amorphous In-Zn oxide (In:Zn = 1:1), O atom (bonded to 2 In and 1 Zn; 3.23 Å from the defect) at interstitial H (charge -1; as a hydroxyl; nearest metals In at 2.6 Å, In at 2.7 Å, In at 2.7 Å, Zn at 2.9 Å and Zn at 3.1 Å) by r2SCAN (remark: such values missed their lab check; a learned potential made the glass; metals trap two of the electrons, and in HSE06 such forms are almost never as stable as charge +1; includes a lasting rearrangement of the glass) => C_Q (e²qQ/h) of ¹⁷O 5.04 MHz, EFG asymmetry parameter η 0.50
melt-quenched amorphous InGaZnO₄ (quench rate 3 K/ps), O atom (bonded to 2 Ga and 1 Zn; 3.71 Å from the defect) at interstitial H (charge -1; as H on metal; nearest metals Zn at 1.6 Å, Zn at 1.8 Å, Ga at 2.8 Å, Ga at 3.0 Å and In at 3.1 Å) by LAK on r2SCAN geometries (remark: such values missed their lab check; a learned potential made the glass; usually not the lowest form at this charge) => C_Q (e²qQ/h) of ¹⁷O 4.28 MHz
amorphous Ga2O3, O atom (bonded to 4 Ga; 2.82 Å from the defect) at an O vacancy (charge +2; the missing O was bonded to 3 Ga; nearest metals Ga at 1.9 Å, Ga at 2.1 Å, Ga at 2.3 Å, Ga at 3.0 Å and Ga at 3.1 Å) by LAK on r2SCAN geometries (remark: such values missed their lab check; a learned potential made the glass; includes a lasting rearrangement of the glass) => C_Q (e²qQ/h) of ¹⁷O -3.38 MHz
Ga-Zn-O in the amorphous phase (Ga:Zn at. ratio 1:2), O atom (bonded to 3 Zn; 3.28 Å from the defect) at interstitial H (charge -1; as H on metal; nearest metals Zn at 1.7 Å, Zn at 1.7 Å, Zn at 2.8 Å, Ga at 2.8 Å and Zn at 3.1 Å) by LAK on r2SCAN geometries (remark: such values missed their lab check; a learned potential made the glass; usually not the lowest form at this charge) => C_Q (e²qQ/h) of ¹⁷O 3.49 MHz
amorphous In-Ga-Zn oxide (In:Ga:Zn = 1:3:2), O atom (bonded to 1 Ga and 3 Zn at 1.88 to 2.11 Å), defect-free, quenched sample 7 by LAK on r2SCAN geometries (remark: such values missed their lab check; a learned potential made the glass) => C_Q (e²qQ/h) of ¹⁷O -1.79 MHz
amorphous multicomponent oxide with In, Ga and Zn cations in a mole ratio of 3:1:1, O atom (bonded to 2 In and 2 Zn; 3.43 Å from the defect) at an O vacancy (charge +2; the missing O was bonded to 2 In, 1 Ga and 1 Zn; nearest metals Zn at 2.1 Å, In at 2.4 Å, Ga at 2.5 Å, In at 2.7 Å and Zn at 3.3 Å) by LAK on r2SCAN geometries (remark: such values missed their lab check; a learned potential made the glass; includes a lasting rearrangement of the glass) => C_Q (e²qQ/h) of ¹⁷O 2.17 MHz
Ga-Zn-O in the amorphous phase (Ga:Zn at. ratio 1:1), O atom (bonded to 2 Ga and 1 Zn; 3.57 Å from the defect) at an O vacancy (charge 0; the missing O was bonded to 1 Ga and 3 Zn; nearest metals Ga at 1.6 Å, Zn at 1.8 Å, Zn at 2.5 Å, Zn at 2.7 Å and Ga at 3.6 Å) by r2SCAN (remark: such values missed their lab check; a learned potential made the glass) => C_Q (e²qQ/h) of ¹⁷O 5.00 MHz, EFG asymmetry parameter η 0.69
amorphous multicomponent oxide with In, Ga and Zn cations in a mole ratio of 1:1:2, O atom (bonded to 1 In and 2 Ga; 2.41 Å from the defect) at interstitial H (charge -1; as a hydroxyl; nearest metals Ga at 2.4 Å, In at 2.7 Å, In at 2.8 Å, Zn at 3.0 Å and In at 3.0 Å) by LAK on r2SCAN geometries (remark: such values missed their lab check; a learned potential made the glass; it may ionize in a larger cell; metals trap two of the electrons, and in HSE06 such forms are almost never as stable as charge +1; includes a lasting rearrangement of the glass) => C_Q (e²qQ/h) of ¹⁷O 5.08 MHz
amorphous In-Ga-Zn oxide (In:Ga:Zn = 5:1:6), O atom (bonded to 1 In and 3 Zn; 3.20 Å from the defect) at an O vacancy (charge +2; the missing O was bonded to 1 In, 1 Ga and 1 Zn; nearest metals Zn at 2.4 Å, Ga at 2.7 Å, In at 2.8 Å, Zn at 3.2 Å and Zn at 3.3 Å) by HSE06 on r2SCAN geometries (remark: such values missed their lab check; a learned potential made the glass; the sign means little, as η is near 1) => C_Q (e²qQ/h) of ¹⁷O 2.04 MHz
amorphous multicomponent oxide with In, Ga and Zn cations in a mole ratio of 2:1:1, O atom (bonded to 2 In, 1 Ga and 1 Zn; 3.68 Å from the defect) at an O vacancy holding one H (charge +1; as H on metal; the missing O was bonded to 1 In, 1 Ga and 2 Zn; nearest metals In at 1.9 Å, Zn at 2.0 Å, Zn at 2.1 Å, Ga at 2.2 Å and Ga at 3.6 Å) by HSE06 on r2SCAN geometries (remark: such values missed their lab check; a learned potential made the glass) => C_Q (e²qQ/h) of ¹⁷O -0.51 MHz
In-Ga-O in the amorphous phase (In:Ga at. ratio 3:1), O atom (bonded to 2 In and 1 Ga; 3.48 Å from the defect) at interstitial H (charge +1; as a hydroxyl; nearest metals Ga at 2.4 Å, In at 2.5 Å, Ga at 2.5 Å, In at 2.5 Å and In at 2.6 Å) by r2SCAN (remark: such values missed their lab check; a learned potential made the glass; the structure isn't a minimum in HSE06) => C_Q (e²qQ/h) of ¹⁷O 5.48 MHz, EFG asymmetry parameter η 0.24
amorphous In-Ga-Zn oxide (In:Ga:Zn = 1:1:4), O atom (bonded to 1 Ga and 3 Zn; 3.61 Å from the defect) at interstitial H (charge +1; as a hydroxyl; nearest metals In at 2.5 Å, Zn at 2.5 Å, Zn at 2.5 Å, Zn at 2.7 Å and In at 2.8 Å) by LAK on r2SCAN geometries (remark: such values missed their lab check; a learned potential made the glass; includes a lasting rearrangement of the glass) => C_Q (e²qQ/h) of ¹⁷O -4.24 MHz
In-Ga-O in the amorphous phase (In:Ga at. ratio 1:1), O atom (bonded to 2 In and 1 Ga; 3.20 Å from the defect) at an O vacancy (charge 0; the missing O was bonded to 1 In and 3 Ga; nearest metals In at 1.5 Å, Ga at 1.6 Å, Ga at 2.7 Å, Ga at 2.7 Å and Ga at 3.1 Å) by r2SCAN (remark: such values missed their lab check; a learned potential made the glass; includes a lasting rearrangement of the glass) => C_Q (e²qQ/h) of ¹⁷O 6.10 MHz, EFG asymmetry parameter η 0.55
amorphous In-Ga-Zn oxide (In:Ga:Zn = 2:1:3), O atom (bonded to 2 In and 2 Zn; 3.01 Å from the defect) at interstitial H (charge -1; as a hydroxyl; nearest metals In at 2.5 Å, Zn at 2.7 Å, In at 2.8 Å, In at 2.8 Å and In at 3.1 Å) by HSE06 on r2SCAN geometries (remark: such values missed their lab check; a learned potential made the glass; it may ionize in a larger cell; metals trap two of the electrons, and in HSE06 such forms are almost never as stable as charge +1; includes a lasting rearrangement of the glass) => C_Q (e²qQ/h) of ¹⁷O 3.68 MHz
In-Zn-O in the amorphous phase (In:Zn at. ratio 2:1), O atom (bonded to 4 In; 3.80 Å from the defect) at interstitial H (charge -1; as a hydroxyl; nearest metals In at 2.5 Å, In at 2.8 Å, In at 2.8 Å, In at 3.1 Å and In at 3.4 Å) by r2SCAN (remark: such values missed their lab check; a learned potential made the glass; metals trap two of the electrons, and in HSE06 such forms are almost never as stable as charge +1; includes a lasting rearrangement of the glass) => C_Q (e²qQ/h) of ¹⁷O 1.94 MHz, EFG asymmetry parameter η 0.38
amorphous multicomponent oxide with In, Ga and Zn cations in a mole ratio of 4:2:3, O atom (of a hydroxyl; neighbours Zn at 2.10 Å (which has 4 O), In at 2.16 Å (6 O), In at 2.25 Å (6 O); H at 0.989 Å; 0.99 Å from the defect) at interstitial H (charge +1; as a hydroxyl; nearest metals Zn at 2.4 Å, Zn at 2.5 Å, Ga at 2.6 Å, In at 2.7 Å and In at 2.8 Å) by LAK on r2SCAN geometries (remark: such values missed their lab check; a learned potential made the glass) => C_Q (e²qQ/h) of ¹⁷O -4.80 MHz, EFG asymmetry parameter η 0.31
In-Zn-O in the amorphous phase (In:Zn at. ratio 1:3), O atom (bonded to 4 Zn; 3.75 Å from the defect) at an O vacancy holding two H (charge +2; as one H on metal and a hydroxyl; the missing O was bonded to 1 In and 3 Zn; nearest metals Zn at 1.9 Å, Zn at 1.9 Å, In at 2.4 Å, Zn at 2.5 Å and Zn at 3.0 Å) by LAK on r2SCAN geometries (remark: such values missed their lab check; a learned potential made the glass) => C_Q (e²qQ/h) of ¹⁷O 0.97 MHz
amorphous multicomponent oxide with In, Ga and Zn cations in a mole ratio of 4:1:1, O atom (bonded to 3 In and 1 Ga; 3.18 Å from the defect) at interstitial H (charge -1; as H on metal; nearest metals In at 1.9 Å, In at 2.1 Å, In at 2.9 Å, In at 3.0 Å and Zn at 3.4 Å) by r2SCAN (remark: such values missed their lab check; a learned potential made the glass; usually not the lowest form at this charge) => C_Q (e²qQ/h) of ¹⁷O 1.62 MHz, EFG asymmetry parameter η 0.69
amorphous In-Ga oxide (In:Ga = 1:5), O atom (bonded to 3 Ga at 1.85 to 1.95 Å), defect-free, quenched sample 2 by LAK on r2SCAN geometries (remark: such values missed their lab check; a learned potential made the glass) => C_Q (e²qQ/h) of ¹⁷O 5.30 MHz
Ga-Zn-O in the amorphous phase (Ga:Zn at. ratio 5:1), O atom (bonded to 3 Ga; 2.90 Å from the defect) at an O vacancy holding two H (charge 0; as two H on metals; the missing O was bonded to 3 Ga; nearest metals Ga at 1.6 Å, Ga at 2.0 Å, Ga at 2.1 Å, Ga at 3.5 Å and Ga at 3.5 Å) by r2SCAN (remark: such values missed their lab check; a learned potential made the glass) => C_Q (e²qQ/h) of ¹⁷O 3.26 MHz, EFG asymmetry parameter η 0.22
amorphous multicomponent oxide with In, Ga and Zn cations in a mole ratio of 1:3:6, O atom (bonded to 1 In, 1 Ga and 1 Zn; 2.71 Å from the defect) at interstitial H (charge +1; as a hydroxyl; nearest metals Zn at 2.5 Å, In at 2.5 Å, Zn at 2.8 Å, In at 2.8 Å and Zn at 2.8 Å) by LAK on r2SCAN geometries (remark: such values missed their lab check; a learned potential made the glass) => C_Q (e²qQ/h) of ¹⁷O 4.07 MHz
In-Ga-O in the amorphous phase (In:Ga at. ratio 2:1), O atom (bonded to 1 In and 2 Ga at 1.84 to 2.13 Å), defect-free, melt-quenched sample 2 by HSE06 on r2SCAN geometries (remark: such values missed their lab check; a learned potential made the glass) => C_Q (e²qQ/h) of ¹⁷O 5.74 MHz
amorphous In-Ga-Zn oxide (In:Ga:Zn = 5:1:3), O atom (bonded to 2 In and 2 Zn at 1.91 to 2.17 Å), defect-free, quenched sample 4 by HSE06 on r2SCAN geometries (remark: such values missed their lab check; a learned potential made the glass) => C_Q (e²qQ/h) of ¹⁷O 2.12 MHz
amorphous In2O3, O atom (bonded to 4 In at 2.11 to 2.34 Å), defect-free, quenched sample 3 by LAK on r2SCAN geometries (remark: such values missed their lab check; a learned potential made the glass) => C_Q (e²qQ/h) of ¹⁷O -1.72 MHz